Calculated properties

Calculations on a (0001) film of AuCu2Sn4 (about 9 Å thick (on the ordered crystal's own axes)) with DFT (r2SCAN) yield a near-Fermi-level density of states (DOS, window half-width ≈ 0.2 eV) of 0.396 states/eV per atom.